amorphous SiO2 with 4.1 OH per nm², band of the antisymmetric C-H stretch of CH3 bonded to C (5 modes per cell) at the reacting site before the step O-H* + O-Hf(NEtMe)3* → (O)2Hf(NEtMe)2* + HNEtMe (earlier: Hf(NEtMe)4 binds at O-H and loses NEtMe as HNEtMe), 1.5 nm² cell by rev-vdW-DF2 (remark: one small patch, and a learned potential made the glass) → mean length of the bonds involved in the stretch 1.102 angstrom
NH2/H-terminated Si(100)-(2×1) (one of each per dimer, all NH2 on the same side of the dimer row), band of the symmetric N-H stretch of NH2 bonded to Si (4 modes per cell), 1.2 nm² cell by rev-vdW-DF2 → mean length of the bonds involved in the stretch 1.024 angstrom